Simulation summary

amorphous-phase InGaZnO4, H atom (neighbours Zn at 1.78 Å (which has 3 O), In at 1.83 Å (4 O), In at 2.32 Å (5 O); nearest O at 2.67 and 2.67 Å) at an O vacancy holding two H (charge +2; as one H on metal and a hydroxyl; the missing O was bonded to 3 In and 1 Zn; nearest metals In at 1.8 Å, Zn at 2.0 Å, In at 2.4 Å, In at 2.6 Å and Ga at 3.5 Å); HSE06 on r²SCAN geometries (remark: such values missed their lab check, which had only other elements; a learned potential made the glass; includes a lasting rearrangement of the glass); quadrupole coupling C_Q of ²H 0.048 MHz; field-gradient asymmetry η 0.80